Calculated properties

Within HSE, Ge_Hf in hafnon (HfSiO4) (charge +1, spin 1/2, about C1 symmetry, nucleus: Si with 4 O at 1.57 to 1.67 Å, 1.67 Å from the atom with the most spin) is found to have a Voronoi spin population of the atom of -0.013 electrons, a s-orbital spin population in the atom's PAW sphere of -0.003 electrons, a site-projected net spin of p character (PAW sphere) of -0.009 electrons and a d-projected spin magnetization within the atom's PAW sphere of -0.004 electrons.
A nearest-neighbor Mn_Ga–H_i pair in GaN (charge +1, spin 2, about Cs symmetry, nucleus: Ga with 4 N at 1.91 to 1.99 Å and 1 Mn at 2.72 Å, 2.72 Å from the atom with the most spin, mean of 2 alike) was studied in PBEsol on HSE06 geometries, where its ⁶⁹Ga nuclear quadrupole coupling eQV_zz/h equals -19.9 MHz and its Voronoi spin population of the atom equals 0.011 electrons.
Within r²SCAN, O at a vacancy trap on the Ta sublattice of hexagonal TaB2 (space group P6/mmm) (O adjacent to 2 B) (remark: the real crystal is probably full of vacancies, unlike this ideal one; rough, from a coarse k-mesh) is found to have a relaxation volume ΔV_rel of 2.8 Å³.
Within ωB97X-D3(BJ), the reactant complex of the gas-phase protolysis Ni(tmeda)Cl2 + H2O2 → Ni(tmeda)(OOH)Cl + HCl (triplet; tmeda: tetramethylethylenediamine) is found to have a distance between the Ni and Cl atoms whose bond is broken in the reaction of 2.28 angstrom, a nickel-chlorine bond order from Mayer analysis for the bond that the reaction breaks of 0.71, a distance between the H and O atoms whose bond is broken in the reaction of 0.99 angstrom, a hydrogen-oxygen bond order from Mayer analysis for the bond that the reaction breaks of 0.91, a Ni–O separation for the bond created by the reaction of 2.26 angstrom and a MBO(Ni–O) for the bond formed during the reaction of 0.26.
wurtzite AlN with 8.33% Mg and 8.33% Hf on the cation sublattice ((0001) thin film, in-plane biaxial strain -3%, one Al40Mg4Hf4N48 quasirandom supercell, homogeneous ferroelectric switching along the path through the planar h-BN-like configuration) was studied in HSE06 on r2SCAN+rVV10 geometries (remark: not checked against measurements), where its polarization reversal barrier equals 557.1 meV per formula unit.
Within HSE, a nearest-neighbor S_O–Zr_Si pair in α-quartz SiO2 (space group P3221) (charge +1, spin 1/2, about C1 symmetry, nucleus: O with 1 Si at 1.61 Å and 1 Zr at 1.94 Å, 2.82 Å from the atom with the most spin) is found to have a smallest-magnitude principal value of the ¹⁷O hyperfine tensor of -9.32 MHz, an intermediate-magnitude principal value of the ¹⁷O hyperfine tensor of -9.55 MHz, an oxygen-17 hyperfine interaction tensor eigenvalue farthest from zero of -25.3 MHz and a core contribution to the ¹⁷O Fermi contact term of 4.08 MHz.
Interstitial Ge at the 30° Shockley partial in Si (space group Fd-3m) (Burgers vector 1/6⟨112⟩, line along ⟨110⟩, glide plane (111), core structure: glide set, with its core atoms paired along the line, one defect per 15.4 Å of line) was studied in HSE06 on r2SCAN geometries (remark: not checked against measurements), where its thermodynamically stable defect charge state at the core, midgap Fermi level equals 0.00 e, its lowest-formation-energy charge state in the bulk crystal, E_F at midgap equals 2 e, its ε(+1/0) − E_VBM,bulk at the core equals 0.57 eV and its charge transition level ε(+2/0) in the bulk, relative to the VBM equals 0.63 eV.
Within r²SCAN, an O atom (bonded to 1 In and 2 Ga; 2.83 Å from the defect) at an O vacancy (charge 0; the missing O was bonded to 1 In, 1 Ga and 1 Zn; nearest metals Zn at 1.6 Å, Ga at 1.6 Å, In at 2.2 Å, Ga at 3.2 Å and Ga at 3.7 Å) in amorphous mixed oxide of indium, gallium and zinc in the atomic proportions 3:2:1 (remark: such values missed their lab check; a learned potential made the glass) is found to have a ¹⁷O quadrupolar coupling constant C_Q of 5.67 MHz and an asymmetry η_Q of the quadrupole coupling tensor of 0.32.
An O atom (bonded to 3 Ga; 1.81 Å from the defect) at interstitial H (charge -1; as a hydroxyl; nearest metals Ga at 2.4 Å, Ga at 2.5 Å, Ga at 2.5 Å, Ga at 2.7 Å and Ga at 2.8 Å) in In-Ga-O in the amorphous phase (In:Ga at. ratio 1:5) was studied in LAK on r2SCAN geometries (remark: such values missed their lab check; a learned potential made the glass; metals trap two of the electrons, and in HSE06 such forms are almost never as stable as charge +1), where its ¹⁷O quadrupolar coupling constant C_Q equals -2.68 MHz.
the aqueous conversion of [Sn(H3SiO4)(OH)(H2O)2] (seesaw, singlet, ligand bound by 1 O, protonated at O ×3) to [Sn(H3SiO4)(OH)(H2O)] (trigonal pyramidal, singlet, ligand bound by 1 O, protonated at O ×3) (balanced by liquid water; ligand, in any protonation state: silicate) was studied in r2SCAN-D4/SMD//B3LYP-D4 with no outer waters (remark: not checked against measurements), where its ΔG° at 25 °C equals -4.7 kJ mol⁻¹.
Within GGA-PBEsol, diffusion of Au-site Nb via Au vacancies in Au (path: the lowest for long-range travel) is found to have an E_m of 1.74 eV.
An In atom (bonded to 5 O; to 6 O without the defect; 2.37 Å from the defect) at an O vacancy (charge +2; the missing O was bonded to 4 In; nearest metals In at 2.4 Å, In at 2.4 Å, In at 2.4 Å, In at 2.5 Å and In at 3.1 Å) in In2O3 in the amorphous state was studied in LAK on r2SCAN geometries (remark: such values missed their lab check, which had only other elements; a learned potential made the glass), where its nuclear quadrupole interaction constant C_Q(¹¹⁵In) equals -387 MHz.
Within optB88-vdW//rev-vdW-DF2, the reaction CHC* → CH* + C* on Mo/Si-terminated tetragonal MoSi2(110) (remark: not checked against measurements) is found to have an energy change of the surface reaction, each species adsorbed on its own of -1.05 eV.
Within r²SCAN, Mg substituted at the Ta position in non-crystalline TaC (site-averaged) (remark: not checked against measurements; a learned potential made the glass; some hops don't start from their lowest state; only 2 sites gave a value; sites were chosen for an easy hop of the host's atom) is found to have a binding energy to a neighboring Ta vacancy (positive = attractive) of 0.09 eV.
the decomposition of SiCl4* into SiCl3* and Cl* over Si-terminated C54 TiSi2(111) with CH3 preadsorbed at 8.8 × 10¹⁴ cm⁻² (surface cell area 1.36 nm²) was studied in RPBE//rev-vdW-DF2 (remark: the surface itself rearranges; may include a further rebuilding of the surface; the barrier may be too low, as DFT didn't follow the whole path), where its transition-state energy relative to the gas-phase reactant equals 2.33 eV.
Within rev-vdW-DF2//r2SCAN+rVV10, the (111) surface of CoSi2, terminated by a Si-Co-Si trilayer and initially bare, after adsorbing 8.2 I per square nanometre (1.10 nm² surface cell) is found to have a surface work function of 4.18 eV and a work function change relative to the unmodified surface of -1.12 eV.
Within r²SCAN, the Σ5 (210)[001] symmetric tilt grain boundary in fcc Ir (pulled along its normal at 0 K with the lateral lattice held, 30-site bicrystal 3.9 Å across at its narrowest with boundaries 13 Å apart) (remark: not checked against measurements; less sure, as a step didn't converge; the boundary gave way in part first, so it may depend much on the loading steps) is found to have a relative ideal tensile strength change compared with the pristine crystal tensioned along the same axis in its primitive cell of -33.5 %.
A nearest-neighbor Y_Al–Zn_Al pair in AlN (charge +1, spin 1, about C1 symmetry, nucleus: N with 2 Al at 1.87 to 1.93 Å, 1 Zn at 1.96 Å and 1 Y at 2.18 Å, with the most spin) was studied in r2SCAN on HSE06 geometries (remark: in a test radical the isotropic part was over 25% off the all-electron value), where its a_iso(¹⁴N) equals 18.4 MHz and its ¹⁴N anisotropic hyperfine constant b (A∥ = a + 2b) equals 12.5 MHz.
Within harmonic transition-state theory on rev-vdW-DF2, the reaction Ru(chd)(CO)3* → Ru(cyclo[CH2CHCHCHCHCH])(CO)3* + H* on Ru(10-15) precovered with 1.2 chd per nm² (1.69 nm² cell, chd: 1,3-cyclohexadiene) (remark: this method missed its lab check on clean surfaces' barriers; an adsorbed state may be short-lived; no saddle, as the path falls straight to the products; may be too fast, as any rise to the separated fragments isn't counted) is found to have a base-10 logarithm of the forward reaction rate constant in s⁻¹ at 200 °C of 13.0, a base-10 logarithm of the forward reaction rate constant in s⁻¹ at 300 °C of 13.1 and a base-10 logarithm of the forward reaction rate constant in s⁻¹ at 400 °C of 13.1.
Within DFT-LDA, a (001) superlattice of perovskite SrTiO3 and SrHfO3 (2 and 2 cation planes in turn, stress-free, space group Pmc21, pseudocubic axes a ≤ b, single domain at 0 K and fixed strain) (remark: the same calculation in r2SCAN+rVV10 missed its lab check; the cell is polar, so this may be a frozen ferroelectric's response; omits the quantum motion that keeps real SrTiO3 non-polar) is found to have a dielectric constant κ normal to the layers, averaged over the field range ±1 MV/cm of 45.7, an out-of-plane polarisation induced by a field of 1 MV/cm of 3.96 μC/cm² and a W_st (1 MV/cm, E ⊥ layers) of 1.97 J/cm³.
Within TASK on r2SCAN geometries, α-Ga2O3 (R-3c) doped with Ti on 6.25% of the Ga sites (2.6×10²¹ cm⁻³) (q = 0 dopants in a periodic supercell, undoped-host r2SCAN lattice parameters, 1 site symmetry, scalar-relativistic) (remark: not checked against measurements; another form is close in energy, and other methods may prefer it) is found to have an impurity scattering potential for electrons (rms matrix element times cell volume) at q = 0.86 Å⁻¹ and 1.91 eV from the conduction band edge of 26 eV Å³.
the aqueous cleavage of the B-O bond of B(OH)2-OPO(OH)2 (a cluster model of borophosphosilicate glass) by water (helped by H3PO4) (3 further explicit waters, etchant at 1 mol/L, associative path) was studied in PBE0-D3(BJ)/SMD//B3LYP-D4 (remark: this method missed its lab check), where its ΔG‡(25 °C, largest rise from reactants or any earlier minimum) equals 34.1 kJ mol⁻¹ and its log10 of the pseudo-first-order Eyring rate constant per bond in s⁻¹ at 25 °C and 1 mol/L etchant equals 6.8.
A Zn atom (bonded to 4 O; 2.87 Å from the defect) at interstitial H (charge -1; as H on metal; nearest metals Zn at 1.7 Å, Ga at 1.9 Å, Ga at 2.8 Å, In at 2.8 Å and Zn at 2.9 Å) in amorphous mixed oxide of indium, gallium and zinc in the atomic proportions 1:3:6 was studied in r²SCAN (remark: such values missed their lab check; a learned potential made the glass; usually not the lowest form at this charge), where its ⁶⁷Zn quadrupolar coupling constant C_Q equals -17.0 MHz and its asymmetry η_Q of the quadrupole coupling tensor equals 0.85.
Within PBEsol on r2SCAN+rVV10 geometries, a polar o-phase (Pca21) ZrO2 (010) film with 2 layers of metal ions and vacuum on both sides (top and bottom surfaces each with 2 adsorbed H2O per 27 Å² cell, polar direction c) (remark: not checked against measurements) is found to have an E − E_ref (ref.: bulk monoclinic P21/c with isolated H2O at 0 K) of -85.7 meV per cation.